Formula & Space group & System & Functional & Remark & Result \\
\hline
SiO2 (amorphous, OH coverage 4.1 nm⁻²) & - & reaction O-H* + SiH2I2 → O-SiHI2* + H2 (first ligand exchange), 1.45 nm² supercell & HSE06-D3(BJ)//r2SCAN+rVV10 with a ωB97M-V cluster correction & not checked against measurements; one patch of a glass that a learned potential made & reactant adsorption energy (negative if bound) -0.94 eV; ΔE from infinitely separated reactants to infinitely separated products -1.30 eV; ΔE (separated reactants → adsorbed products, before desorption) -1.39 eV; energy of desorption of the volatile reaction product 0.09 eV \\
Al(111) at a terrace loading of 3.6 Cl/nm² & - & etch step *AlCl + *Cl → AlCl2(g) (the Al is an adatom, and takes Cl from the terrace), 1.10 nm² surface cell & rev-vdW-DF2//r2SCAN+rVV10 & not checked against measurements; another form of the site takes a further ligand with no barrier; other bonds change too; the open-shell product is less sure; the saddle may be that of another motion & overall activation energy with desorption included, taken as the largest climb from any state to a later one 2.13 eV \\
bare m-ZrO2(-111) surface & - & ordered monolayer of the thiol C6H6S (R-SH → RS* + H*, R = phenyl, H* on a surface anion), coverage 2.25 molecules nm⁻², 1 per surface cell & rev-vdW-DF2 & this kind of calculation missed its lab check & film thickness from the topmost atom of the uncoated substrate to the topmost atom of the monolayer, ignoring hydrogen 3.5 Å \\
HF adsorbed on bare rutile SnO2(110) & - & coverage 0.78 per nm², reacted: split into F (on Sn) and H (on O), 1 F-H bond opened & r2SCAN+rVV10 & - & summed Bader charge over the original adsorbate atoms -0.10 e; VL shift upon adsorption 0.03 eV \\
HfCp(NMe2)3 adsorbed on a free monolayer of MoS2 & - & molecular adsorbate, areal density 0.72 nm⁻² & r2SCAN+rVV10 & - & net Bader charge of the adsorbate 0.04 e; VL shift upon adsorption -0.23 eV \\
EtI adsorbed on amorphous Si3N4 with 4.3 NH2 and 4.3 NH per nm² & - & coverage 0.86 per nm², intact & r2SCAN+rVV10 & one small patch, and a learned potential made the glass; the surface is metastable, as it has a lower form & net Bader charge of the adsorbate 0.00 e; VL shift upon adsorption 0.27 eV \\
gas-phase reaction AlMe2(NSi2H6) → AlMe2 + NSi2H6 & - & NSi2H6: disilylamido & ωB97M-V//PBE0-D3(BJ) & not checked against measurements & BDE_298 491.7 kJ mol⁻¹; G(products) − G(reactants) at 298 K and 1 bar 436 kJ mol⁻¹; G(products) − G(reactants) at 500 K and 1 bar 398 kJ mol⁻¹; G(products) − G(reactants) at 700 K and 1 bar 361 kJ mol⁻¹ \\
gaseous phenol & - & C atom (bonded to O and 2 C), gas phase, single molecule & r2SCAN ΔSCF on r2SCAN+rVV10 geometries & - & E_B(C 1s) (E_vac = 0, calibrated to one experimental line) 292.06 eV; C 1s core-level shift with respect to C bound to 4 H atoms in gaseous CH4 1.22 eV; initial-state C 1s chemical shift referenced to C bonded to 4 H atoms in the free CH4 molecule 2.44 eV; screening term in ΔE_B(C 1s) relative to C bound to 4 H in CH4(g) -1.22 eV \\
gas-phase reaction Sc(MeCp)3 → Sc(cyclo[C(CH2)CHCHCHCH])(MeCp) + MeCpH & - & MeCpH: 1-methylcyclopentadiene & RPBE//PBE0-D3(BJ) & the same calculation in ωB97M-V missed its lab check on main-group barriers; a bond opens before this saddle, over an unknown barrier & ΔH‡_298 (single step) 147.7 kJ mol⁻¹ \\
SiO2 on the polar faces of GaN & - & Ga atom (bonded to 4 N at 1.89 to 2.20 Å; 2.0 Å from the defect's centre; 3.2 Å into the GaN from the interface at the N face (000-1) of GaN) at interstitial H (charge +1; 5.2 Å into the GaN from the interface at the N face (000-1) of GaN) in a stack & r2SCAN ΔSCF on HSE06 geometries & atoms' shifts narrowly missed their lab check; one small model of the interface & Ga 2p binding energy minus its average over interior sites of the GaN without the defect 1.05 eV \\
gallium monoarsenide & - & Fe_i defect, 1×10^20 uncharged defects per cm³, each with 2 unpaired electrons & r2SCAN + T-matrix and Boltzmann transport & this method missed its lab check; leaves out scattering by the defect's spin or reorientation & κ_L reduction at 300 K 35 %; defect contribution to the thermal resistivity at 300 K 13 m K/kW \\
V_Ga–3H near the a-Al2O3/a-InGa3Zn2O8 interface & - & 2.2 Å into the a-InGa3Zn2O8 from interface 1 & TASK & one site in one model; a metastable level in HSE06; the glass itself may hold the carrier; includes a wider rearrangement of the stack; the same calculation in HSE06 missed its lab check & thermodynamic transition level ε(+2/+1) relative to the valence band maximum of amorphous InGa3Zn2O8 0.54 eV \\
Hf0.5Zr0.5O2:La (Pca2₁, 6.25% cation-site substitution, 1.56% of O sites vacant for charge balance) & - & (001) thin film, in-plane biaxial strain +2%, one Hf15Zr15La2O63 quasirandom supercell, homogeneous ferroelectric switching with the path passing through the tetragonal polymorph & r2SCAN+rVV10 & the tetragonal structure is no minimum here, so the path may pass by others & average displacement of the anions with respect to the cations 0.471 Å; anion effective charge Z_eff averaged over its displacement -1.87 e \\
reaction of H3O⁺(aq) with the low-k SiOCH model cluster Si(OSiH3)3-CH3 that hydrolyzes the Si–C bond & - & 3 more waters included explicitly, 1 mol dm⁻³ etchant, proceeds directly with no adduct & PBE0-D3(BJ)/SMD//B3LYP-D4 & this method missed its lab check; the change with temperature is unreliable; probably too high, as the hydronium must stay beside the bond & log10(k_Eyring/s⁻¹) per bond at 80 °C with 1 mol/L etchant -18.4; log10(k_Eyring/s⁻¹) per bond at 160 °C with 1 mol/L etchant -14.4 \\
hexagonal Al3Y & P6_3/mmc & Al_Y defect & PBEsol + defect scattering theory & not checked against measurements & direction-averaged residual resistivity per atomic percent in the dilute limit 28.7 μΩ cm per at.% \\
reaction MoI4(g) + 4/3 SiH3CH3(g) → Mo(s) + 4/3 SiI3CH3(g) + 2 H2(g) & - & - & rev-vdW-DF2 & this method missed its lab check, putting depositions too far uphill & E_elec(products) − E_elec(reactants) -1.99 eV; ΔG_rxn (200 °C, each gas at 1 bar) -2.36 eV; ΔG_rxn (300 °C, each gas at 1 bar) -2.43 eV; ΔG_rxn (400 °C, each gas at 1 bar) -2.50 eV \\
cubic copper & Fm-3m & Ru_Cu-B_i pair, supercell size: 108 sites & PBEsol on rescaled r2SCAN geometries & not checked against measurements; the lone B has another site of nearly the same energy; only an order of magnitude, with no vibrational entropy & log₁₀ K_pair at 100 °C (dilute-limit equilibrium ratio of pair concentration to the product of isolated-solute concentrations, all per host atom) 11.9; log₁₀ K_pair at 400 °C (dilute-limit equilibrium ratio of pair concentration to the product of isolated-solute concentrations, all per host atom) 6.9 \\
gas-phase dissociative ionization e⁻ + n-C5H12 → nBu⁺ (rearranged) + CH3 + 2 e⁻ & - & parent molecule: pentane & r2SCAN-D4//ωB97X-D3(BJ) & - & thermodynamic threshold energy at 0 K 10.49 eV \\
the aqueous equilibrium [BiCl2(H2O)6]⁺ ⇌ [BiCl2(OH)(H2O)2] + 3 H2O + H⁺ & - & - & ωB97M-V/SMD//B3LYP-D4 with 12 explicit outer waters & this method missed its lab check; the method's mean absolute error on like measurements is 1.6 log units & acid dissociation exponent at 25 °C 0.9; standard molar Gibbs energy of reaction at 25 °C 5.2 kJ mol⁻¹ \\
a-In–Ga–Zn–O with cation ratio In:Ga:Zn = 10:1:1 & - & In atom (bonded to 5 O at 2.05 to 2.33 Å), undefected host, quenched structure no. 2 & r2SCAN & such values missed their lab check, which had only other elements; a learned potential made the glass & indium-115 quadrupolar coupling C_Q -159 MHz; quadrupolar asymmetry 0.82 \\
sublimation of solid ZrF4 to gaseous ZrF4 & - & framework structure, space group P42/m, 8 formula units per primitive cell & r2SCAN-D4//rev-vdW-DF2 & the same calculation in rev-vdW-DF2 missed its lab check on differences between like compounds & static sublimation energy without vibrational contributions 238.9 kJ mol⁻¹; subl. enthalpy (298 K) 234.5 kJ mol⁻¹; D4 vdW part of the vibrationless sublimation energy 18.0 kJ mol⁻¹ \\
clean Si0.25Ge0.75(001)-2×1 & - & band of the Si-H stretch of SiH3 bonded to Si (the higher in wavenumber of 2 such; one mode per cell) at the reacting site after the step Si2H6(g) → Si2H5* + H* (at the two atoms of one dimer (bare Si and bare Si)), cell area 2.5 nm² & PBEsol & the product may have lower forms & bond length averaged over the stretching bonds 1.500 Å \\
4H-carborundum & - & V_Si–Cl_C center, 4H polytype, charge +1, spin 1, on the hexagonal site of Si and the quasi-cubic site of C, about Cs symmetry, nucleus: Si with 4 C at 1.83 to 1.91 Å, 1.83 Å from the atom with the most spin, mean of 2 alike & HSE06 & the isotropic part lacks core polarization & A_iso(²⁹Si) 13.8 MHz; anisotropic HF interaction constant b for ²⁹Si (defined by A∥ = a + 2b) -0.11 MHz \\
an O vacancy with added 2 F near the interface of amorphous HfO2 on amorphous In3GaZn2O8 & - & 0.5 Å into the amorphous In3GaZn2O8 from interface 1 & HISS & one site in one model; a lower structure may be missing; not checked against measurements & passivation reaction energy referenced to F2 molecules, with the Fermi level at mid-gap of amorphous In3GaZn2O8 (negative = exothermic) -7.17 eV; passivation reaction energy using 2 HF as the source and giving off H2 (negative for exothermic), with E_F at mid-gap of amorphous In3GaZn2O8 -1.09 eV \\
ruthenium (10-11) substrate carrying an adsorbed layer of atomic nitrogen & - & surface cell area 0.93 nm² & RPBE//rev-vdW-DF2 & - & average formation energy per adsorbed species at 1.1 per square nanometre, relative to N2 in the gas phase -0.70 eV; average formation energy per adsorbed species at 4.3 per square nanometre, relative to N2 in the gas phase -0.57 eV; average formation energy per adsorbed species at 7.6 per square nanometre, relative to N2 in the gas phase -0.36 eV; average formation energy per adsorbed species at 8.6 per square nanometre, relative to N2 in the gas phase -0.30 eV; average formation energy per adsorbed species at 9.7 per square nanometre, relative to N2 in the gas phase -0.15 eV; average formation energy per adsorbed species at 11.9 per square nanometre, relative to N2 in the gas phase 0.17 eV \\
Se_P in free-standing monolayer phosphorene & - & - & r2SCAN+rVV10 & such values missed their lab check & transition level ε(0/+) measured from the VBM 0.05 eV; transition level ε(0/+) measured down from the CBM 0.98 eV; ε(+1/0) vs. vacuum -5.15 eV; transition level ε(-/0) measured from the VBM 1.13 eV; transition level ε(-/0) measured down from the CBM -0.10 eV; ε(0/-1) vs. vacuum -4.06 eV \\
amorphous InGaZnO4 of low density (5.53 g/cm³) & - & Ga atom (bonded to 4 O; 3.05 Å from the defect) at an O vacancy (charge +2; the missing O was bonded to 2 In and 1 Ga; nearest metals In at 2.4 Å, In at 2.5 Å, Ga at 2.9 Å, Ga at 3.0 Å and Zn at 3.1 Å) & r2SCAN & such values missed their lab check; a learned potential made the glass & NQCC C_Q for Ga-71 -15.5 MHz; quadrupolar asymmetry 0.77 \\
reaction 4 Ti(CH3)Cl3(g) + 5/2 [AlH(CH3)2]2(g) → TiAl2(s) + 3 TiCl4(g) + 3 Al(CH3)3(g) + 5 CH4(g) & - & - & ωB97M(2) with measured sublimation enthalpies and rev-vdW-DF2's formation energy of the solid & the same calculation in ωB97M-V missed its lab check & change in enthalpy on reaction, ΔH, at 298 K -3.01 eV \\
gas-phase DEA reaction NbFCl4 + e⁻ → NbCl4 + F⁻ & - & - & ωB97M-V//ωB97X-D3(BJ) & not checked against measurements & thermodynamic threshold energy at 0 K 1.08 eV \\
gadolinium-doped wurtzite GaN (50% of cation sites) & - & cell and ions relaxed to zero stress, single Ga24Gd24N48 SQS cell & LDA & not checked against measurements & a-axis lattice constant 3.545 Å; c-axis lattice constant 5.226 Å \\
gaseous (2,4-dimethylpentadienyl)(ethylcyclopentadienyl)ruthenium (Ru(EtCp)(dmpd)) & - & C atom (bonded to H, 2 C and Ru; C-C 1.43 Å, C-Ru 2.22 Å; one of 2 alike), gas phase, single molecule & r2SCAN on r2SCAN+rVV10 geometries & - & ground-state Bader charge of C -0.15 e; Bader charge on core-ionised C, counting the hole's positive charge -1.23 e \\
hydroxylated monoclinic HfO2(-111) surface with terminal and bridging OH densities of 2.3 and 2.3 nm⁻², respectively & - & reaction O-H* + HfCl4 → O-HfCl3* + HCl (first ligand exchange), 1.31 nm² surface cell & RPBE//r2SCAN+rVV10 & r2SCAN+rVV10 missed its lab check on barriers; a lower path may exist & relative energy of the transition state (zero = separated reactants) 0.29 eV; reverse reaction barrier measured from an intermediate 0.97 eV \\